## CuDySb₂ (P4/nmm)
LDA+U results
magnetic moment: 1.25 Bohr magnetons per atom

## MnPt₂Sc (I4/mmm), (100) facet, 4.1 Å film
hybrid DFT (HSE06) results
magnetic moment: 1.19 Bohr magnetons per atom

## Fe₅Sn (P3̄m1), (101̄0) facet, 10.6 Å film
DFT (r2SCAN) results
magnetic moment: 2.26 Bohr magnetons per atom

## CoNiTa (I4mm), (100) facet, 7.8 Å film
DFT (r2SCAN) results
magnetic moment: 0.19 Bohr magnetons per atom

## Fe₃Mn (P4/mmm), (110) facet, 3.9 Å film
DFT (PBEsol) results
magnetic moment: 3.00 Bohr magnetons per atom

## InPdTi (P6̄2m), (101̄0) facet, 4.4 Å film
vdW-DF results
magnetic moment: 0.21 Bohr magnetons per atom

## Al₅Fe₃ (P4/mmm), (110) facet, 4.1 Å film
DFT (r2SCAN) results
magnetic moment: 0.77 Bohr magnetons per atom

## Co₂Ni₄Pt₃ (C2/m)
DFT (r2SCAN) results
magnetic moment: 0.92 Bohr magnetons per atom

## Co₂InNi₂Sb (P6̄m2), (112̄0) facet, 6.4 Å film
DFT (r2SCAN) results
remark: not the ground state
magnetic moment: 0.64 Bohr magnetons per atom

## Cl₆HgMnRb₂ (R3̄)
DFT (r2SCAN) results
remark: not the ground state
magnetic moment: 0.50 Bohr magnetons per atom

## F₆GaNiTl (P312)
DFT (PBEsol) results
magnetic moment: 0.22 Bohr magnetons per atom

## Pd3Ni (I4/mmm), (100) surface, 5.7 Å film
DFT (PBEsol) results
magnetic moment: 0.47 Bohr magnetons per atom